Computed values

La3Mg3IrPt2 (P-62m), 193Ir Mössbauer spectrum by DFT (r2SCAN) => Ir Mössbauer shift δ (w.r.t. Ir metal) 1.58 mm/s
MgIrPtGa (F-43m), 193Ir Mössbauer spectrum by DFT (r2SCAN) => Ir Mössbauer shift δ (w.r.t. Ir metal) -0.91 mm/s, Ir Mössbauer ΔE_Q 0.00 mm/s
K2Sm2IrO7 (#167), 193Ir Mössbauer spectrum by DFT (r2SCAN) => Ir Mössbauer shift δ (w.r.t. Ir metal) 1.08 mm/s
Fe3RhIr2 (#65), 193Ir Mössbauer spectrum by DFT (r2SCAN) => Ir Mössbauer shift δ (w.r.t. Ir metal) 0.20 mm/s
BaIrAl9 (#194), 193Ir Mössbauer spectrum by DFT (r2SCAN) => Ir Mössbauer shift δ (w.r.t. Ir metal) 0.78 mm/s
Sc4IrAg (#216), 193Ir Mössbauer spectrum by DFT (r2SCAN) => Ir Mössbauer shift δ (w.r.t. Ir metal) 2.84 mm/s
Ca2CoRh2Ir2B4 (#69), 193Ir Mössbauer spectrum by DFT (r2SCAN) => Ir Mössbauer shift δ (w.r.t. Ir metal) 0.99 mm/s
HfNiIrPt (#47), 193Ir Mössbauer spectrum by DFT (r2SCAN) => Ir Mössbauer shift δ (w.r.t. Ir metal) 0.48 mm/s
Ta5Nb4Ir (P4/mmm), 193Ir Mössbauer spectrum by DFT (r2SCAN) => Ir Mössbauer shift δ (w.r.t. Ir metal) 1.45 mm/s
BaIr2Ga2B (#123), 193Ir Mössbauer spectrum by DFT (r2SCAN) => Ir Mössbauer shift δ (w.r.t. Ir metal) -0.34 mm/s
V2Ru3Ir3 (#187), 193Ir Mössbauer spectrum by DFT (r2SCAN) => Ir Mössbauer shift δ (w.r.t. Ir metal) 1.11 mm/s
Na4CoIr3S8 (#166), 193Ir Mössbauer spectrum by DFT (r2SCAN) => Ir Mössbauer shift δ (w.r.t. Ir metal) -0.78 mm/s
MgIrPdIn (#216), 193Ir Mössbauer spectrum by DFT (r2SCAN) => Ir Mössbauer shift δ (w.r.t. Ir metal) -0.71 mm/s, Ir Mössbauer ΔE_Q 0.00 mm/s
GaIrO4 (#14), 193Ir Mössbauer spectrum by DFT (r2SCAN) => Ir Mössbauer shift δ (w.r.t. Ir metal) -0.10 mm/s
Y3Ir2AuZn3 (P-62m), 193Ir Mössbauer spectrum by DFT (r2SCAN) => Ir Mössbauer shift δ (w.r.t. Ir metal) 1.91 mm/s
CaIrZnGe2 (I-4m2), 193Ir Mössbauer spectrum by DFT (r2SCAN) => Ir Mössbauer shift δ (w.r.t. Ir metal) -0.40 mm/s